Simulation summary

We ran r2SCAN+rVV10 on the band of the symmetric C-H stretch of CH2 bonded to C and N (the higher in wavenumber of 2 such; one mode per cell) at the reacting site before the step (O)2Hf(NEtMe)2* + H2O → (O)2Hf(NEtMe)(OH)* + HNEtMe (earlier: Hf(NEtMe)4 binds at O-H and loses NEtMe as HNEtMe, then the grafted group loses NEtMe as HNEtMe to another O-H) on a-SiO2 with 4.1 surface OH sites per nm² (1.5 nm² cell) (remark: one small patch, and a learned potential made the glass) and found that its mean internuclear distance r of the bonds taking part in the stretch is 1.099 angstrom and its bond-projected interatomic force constant in Cartesian coordinates is 28.1 eV/Å².